First-principles data

1. MgBe₂H₆ in P2₁: r2SCANh (remark: the crystal is unstable) energy to give off H2 0.25 eV per molecule